Simulation summary

GeCl4 (I-43m) / r²SCAN / ΔH<sub>f</sub>: -1.08 eV/atom